First-principles data

AM05 run on cubic WCo4Pt intermetallic in F-43m finished: DOS near EF (about ±0.4 eV) = 1.506 states/eV per atom, electron spin polarization in an energy window around EF = -47.86 %, maximum local spin moment = 0.996 Bohr magnetons
DFT-HSE06 run on tetragonal SrYO2I in I4mm finished: average volume per atom = 22.8 Å^3/atom
DFT-PBEsol run on HfNi4Hg in F-43m finished: E_form = -0.38 eV per atom
DFT-r2SCAN run on orthorhombic GdScCu4 intermetallic in Pmna, 2/2 superlattice finished: DOS near EF (about ±0.4 eV) = 0.654 states/eV per atom, electron spin polarization in an energy window around EF = 2.35 %, maximum local spin moment = 7.177 Bohr magnetons